Computed values

Formula & Symmetry & Theory & RPA cohesive energy [eV per atom] & lab value \\
\hline
Ta$_2$ZrN$_4$ & C2/m & the RPA on formation and cohesion (on r2SCAN's orbitals) & 7.15 & - \\
rock-salt ScAs & Fm-3m & the RPA on formation and cohesion (on r2SCAN's orbitals) & 4.85 & cohesive energy 945 kJ/mol (heats of formation) \\
Ni$_5$MgAs$_2$ & Immm & the RPA on formation and cohesion (on r2SCAN's orbitals) & 3.79 & - \\
Ti$_5$CN$_4$ & R-3m & the RPA on formation and cohesion (on r2SCAN's orbitals) & 6.53 & - \\